Computed values

Within WC, KLiNaTe4V (space group #82) is found to have a formation energy from the elements of -0.6 eV per atom.
Cu2SSe3SnZn (space group #8) was studied in PBEsol, where its formation energy from the elements equals -0.4 eV per atom.
Within SCAN+rVV10, In2LiNaO4 (space group #82) is found to have a formation energy from the elements of -1.8 eV per atom.
GaRhZr4 (space group #97) was studied in HSE06, where its formation energy from the elements equals -0.6 eV per atom.
Within WC, NaSe2Tl (space group #187) is found to have a formation energy from the elements of -0.6 eV per atom.
Within MACE-MPA-0+D3(BJ) (machine-learned potential), Cs4CuKO2Te (space group #123) is found to have a formation energy from the elements of -1.1 eV per atom.
Within PBEsol, AlCuIrRu (space group #216) is found to have a formation energy from the elements of -0.2 eV per atom.
NbTi2Zn3 (space group #123) was studied in SevenNet-0 (machine-learned potential), where its formation energy from the elements equals -0.2 eV per atom.
TaVN2 (space group P-6) was studied in r2SCAN, where its formation energy from the elements equals -1.3 eV per atom.
DyPtSi3 (space group I4mm) was studied in MACE-MPA-0 (machine-learned potential), where its formation energy from the elements equals -0.8 eV per atom.
Within r2SCAN, Ca3STe2 (space group #139) is found to have a formation energy from the elements of -2.0 eV per atom.
Al2SeTe (space group #160) was studied in mBEEF (remark: doubtful: it includes the strain energy of another functional's geometry), where its formation energy from the elements equals -0.6 eV per atom.